compound; symmetry; system; method; remark; result
ZnMgO2; #26; Ir on the Mg site (Ir_Mg), an ordered alloy, with the pure elements as reservoirs; rev-vdW-DF2 with HSE06 band edges; not checked against measurements; "formation energy (EF = Eg/2) 7.57 eV; equilibrium charge state for a mid-gap Fermi level 1 e"
MgZn7Se8; F-43m; Si on Se's site, an ordered alloy, on the 16e site with 4 Zn neighbours at a mean 2.47 Å, with the pure elements as reservoirs; HSE06 hybrid DFT; not checked against measurements; "formation energy (EF = Eg/2) 4.61 eV; equilibrium charge state for a mid-gap Fermi level -1 e; formation energy at the VBM for charge state +4 2.31 eV; formation energy at the VBM for charge state +2 3.05 eV; formation energy at the VBM for charge state 0 4.62 eV; formation energy at the VBM for charge state -1 5.86 eV"
tetragonal TiBaO3; -; interstitial Ar atom (Ar_i), with the pure elements as reservoirs; r2SCAN with HSE06 band edges; "the perfect host is probably unstable at 0 K; a lower state may be missing; the guest may have taken a host atom's site; not checked against measurements"; "formation energy (EF = Eg/2) 6.66 eV; equilibrium charge state for a mid-gap Fermi level 2 e"
MgZn3Se4; P-43m; C on Zn's site, an ordered alloy, with the pure elements as reservoirs; r2SCAN with HSE06 band edges; not checked against measurements; "formation energy (EF = Eg/2) 6.74 eV; equilibrium charge state for a mid-gap Fermi level 1 e"
cubic perovskite TiSrO3; -; Re on the Ti site (Re_Ti), in the growth that favours it most, with chemical potentials relative to the elements of 0 eV for Re and -5.42 eV for Ti; r2SCAN with HSE06 band edges; not checked against measurements; formation energy (EF = Eg/2) -2.09 eV
galena (PbS); Fm-3m; Si on Pb's site, with the pure elements as reservoirs; r2SCAN+rVV10 with HSE06 band edges; not checked against measurements; "formation energy (EF = Eg/2) 0.89 eV; equilibrium charge state for a mid-gap Fermi level 2 e"
ZnMgSe2; #115; Mo on the Zn site (Mo_Zn), an ordered alloy, with the pure elements as reservoirs; HSE06 hybrid DFT; "a hybrid suits this metal reservoir poorly; not checked against measurements"; "formation energy (EF = Eg/2) 2.94 eV; equilibrium charge state for a mid-gap Fermi level 1 e; formation energy at the VBM for charge state +2 0.57 eV; formation energy at the VBM for charge state +1 1.47 eV; formation energy at the VBM for charge state 0 3.11 eV; formation energy at the VBM for charge state -1 5.81 eV"
ferroelectric LiTaO3; R3c; Ca on Ta's site, with the pure elements as reservoirs; r2SCAN with HSE06 band edges; not checked against measurements; "formation energy (EF = Eg/2) 4.75 eV; equilibrium charge state for a mid-gap Fermi level -3 e"
wurtzite BeO; P63mc; Fe on Be's site, with the pure elements as reservoirs; HSE06 hybrid DFT; "a hybrid suits this metal reservoir poorly; not checked against measurements"; "formation energy (EF = Eg/2) 4.21 eV; equilibrium charge state for a mid-gap Fermi level 0.00 e; formation energy at the VBM for charge state +2 0.77 eV; formation energy at the VBM for charge state +1 0.82 eV; formation energy at the VBM for charge state 0 4.21 eV; formation energy at the VBM for charge state -1 10.92 eV"
Ge4Se3S; P-1; interstitial P, an ordered alloy, with the pure elements as reservoirs; rev-vdW-DF2 with HSE06 band edges; "a lower state may be missing; not checked against measurements"; "formation energy (EF = Eg/2) 0.98 eV; equilibrium charge state for a mid-gap Fermi level -1 e"
ZrSiO4; I41/amd; interstitial Zn, with the pure elements as reservoirs; HSE06 hybrid DFT; "a lower state may be missing; not checked against measurements"; "formation energy (EF = Eg/2) 2.28 eV; equilibrium charge state for a mid-gap Fermi level 2 e; formation energy at the VBM for charge state +2 -4.18 eV; formation energy at the VBM for charge state +1 0.91 eV; formation energy at the VBM for charge state 0 6.28 eV"
InAl7N8; Cm; Au on In's site, an ordered alloy, with the pure elements as reservoirs; r2SCAN with HSE06 band edges; not checked against measurements; "formation energy (EF = Eg/2) 4.89 eV; equilibrium charge state for a mid-gap Fermi level -1 e"
ZnTe; F-43m; Er on Zn's site, with the pure elements as reservoirs; rev-vdW-DF2 with HSE06 band edges; "the guest's 4f shell is frozen; not checked against measurements"; "formation energy (EF = Eg/2) -0.42 eV; equilibrium charge state for a mid-gap Fermi level 1 e"
BiSbTe3; #10; interstitial O atom (O_i), an ordered alloy, with the pure elements as reservoirs; HSE06 hybrid DFT; "an unsure finite-size correction; a lower state may be missing; not checked against measurements"; "formation energy (EF = Eg/2) -0.48 eV; equilibrium charge state for a mid-gap Fermi level 0.00 e; formation energy at the VBM for charge state 0 -0.48 eV; formation energy at the VBM for charge state -2 0.23 eV"
ceria (CeO2); -; Rh on the Ce site (Rh_Ce), with the pure elements as reservoirs; HSE06 hybrid DFT; "a hybrid suits this metal reservoir poorly; not checked against measurements"; "formation energy (EF = Eg/2) 11.81 eV; equilibrium charge state for a mid-gap Fermi level 0.00 e; formation energy at the VBM for charge state +6 3.31 eV; formation energy at the VBM for charge state +5 4.11 eV; formation energy at the VBM for charge state +4 5.15 eV; formation energy at the VBM for charge state 0 11.81 eV"
AlInP2; #115; Ru on the Al site (Ru_Al), with the pure elements as reservoirs; rev-vdW-DF2 with HSE06 band edges; not checked against measurements; "formation energy (EF = Eg/2) 2.57 eV; equilibrium charge state for a mid-gap Fermi level 0.00 e"
Al2SbAs; #115; Pd on the Al site (Pd_Al), an ordered alloy, with the pure elements as reservoirs; r2SCAN+rVV10 with HSE06 band edges; not checked against measurements; "formation energy (EF = Eg/2) 1.80 eV; equilibrium charge state for a mid-gap Fermi level 0.00 e"
zinc-blende CdTe; -; interstitial Na atom (Na_i), with the pure elements as reservoirs; r2SCAN+rVV10 with HSE06 band edges; "a lower state may be missing; not checked against measurements"; "formation energy (EF = Eg/2) -1.05 eV; equilibrium charge state for a mid-gap Fermi level 1 e"
cubic ZnS; -; N on the S site (N_S), with the pure elements as reservoirs; rev-vdW-DF2 with HSE06 band edges; not checked against measurements; "formation energy (EF = Eg/2) 2.21 eV; equilibrium charge state for a mid-gap Fermi level -1 e"
anosovite-type Ta3N5; -; Ir on the Ta site (Ir_Ta), on the 8f site with 6 N neighbours at a mean 2.09 Å, with the pure elements as reservoirs; rev-vdW-DF2 with HSE06 band edges; not checked against measurements; "formation energy (EF = Eg/2) 6.63 eV; equilibrium charge state for a mid-gap Fermi level -1 e"
zinc-blende AlP; F-43m; Ca on Al's site, with the pure elements as reservoirs; rev-vdW-DF2 with HSE06 band edges; not checked against measurements; "formation energy (EF = Eg/2) 1.22 eV; equilibrium charge state for a mid-gap Fermi level -1 e"
Aurivillius-phase Ta2Bi2SrO9; #36; interstitial Co atom (Co_i), with the pure elements as reservoirs; r2SCAN with HSE06 band edges; "a lower state may be missing; not checked against measurements"; "formation energy (EF = Eg/2) 0.08 eV; equilibrium charge state for a mid-gap Fermi level 3 e"
cubic Dy2O3; -; Re on the Dy site (Re_Dy), on the 8a site with 6 O neighbours at a mean 2.28 Å, with the pure elements as reservoirs; rev-vdW-DF2 with HSE06 band edges; "the guest's 4f shell is frozen; not checked against measurements"; "formation energy (EF = Eg/2) 6.67 eV; equilibrium charge state for a mid-gap Fermi level 1 e"
luzonite AlGa3As4; -; Sn on the As site (Sn_As), an ordered alloy, with the pure elements as reservoirs; rev-vdW-DF2 with HSE06 band edges; not checked against measurements; "formation energy (EF = Eg/2) 1.73 eV; equilibrium charge state for a mid-gap Fermi level -1 e"
zinc-blende GaP; #216; Be on the Ga site (Be_Ga), with the pure elements as reservoirs; r2SCAN with HSE06 band edges; not checked against measurements; "formation energy (EF = Eg/2) 0.15 eV; equilibrium charge state for a mid-gap Fermi level -1 e"
wurtzite InN; P63mc; Bi on In's site, with the pure elements as reservoirs; r2SCAN with HSE06 band edges; "an unsure finite-size correction; not checked against measurements"; "formation energy (EF = Eg/2) 0.72 eV; equilibrium charge state for a mid-gap Fermi level 2 e"
AlGaSb2; #115; interstitial K atom (K_i), an ordered alloy, with the pure elements as reservoirs; HSE06 hybrid DFT; "a lower state may be missing; not checked against measurements"; "formation energy (EF = Eg/2) 1.48 eV; equilibrium charge state for a mid-gap Fermi level 1 e; formation energy at the VBM for charge state +1 0.93 eV"
cubic CdS; #216; Mn on the Cd site (Mn_Cd), with the pure elements as reservoirs; HSE06 hybrid DFT; "a hybrid suits this metal reservoir poorly; not checked against measurements"; "formation energy (EF = Eg/2) -1.35 eV; equilibrium charge state for a mid-gap Fermi level 0.00 e; formation energy at the VBM for charge state 0 -1.35 eV"
clausthalite (PbSe); -; interstitial N atom (N_i), with the pure elements as reservoirs; HSE06 hybrid DFT; "a lower state may be missing; not checked against measurements"; "formation energy (EF = Eg/2) 3.16 eV; equilibrium charge state for a mid-gap Fermi level -1 e; formation energy at the VBM for charge state 0 3.52 eV; formation energy at the VBM for charge state -1 3.52 eV"
Al4Sb3As; #215; B on the Al site (B_Al), an ordered alloy, with the pure elements as reservoirs; r2SCAN+rVV10 with HSE06 band edges; not checked against measurements; "formation energy (EF = Eg/2) 2.11 eV; equilibrium charge state for a mid-gap Fermi level 0.00 e"
Ge4SeS3; P-1; interstitial Ru, an ordered alloy, in the growth that favours it most, with chemical potentials relative to the elements of -1.02 eV for Ru; r2SCAN+rVV10 with HSE06 band edges; "a lower state may be missing; not checked against measurements"; formation energy (EF = Eg/2) 2.29 eV
Zn4SeS3; P-43m; Si on S's site, an ordered alloy, with the pure elements as reservoirs; rev-vdW-DF2 with HSE06 band edges; not checked against measurements; "formation energy (EF = Eg/2) 4.26 eV; equilibrium charge state for a mid-gap Fermi level 0.00 e"